Computed values

Compound	Case	Functional	Maximum Cl-Ta-N angle [°]
gaseous TaCl4(NHtBu)	name: (tert-butylamido)tetrachlorotantalum	ωB97X-D3(BJ)	113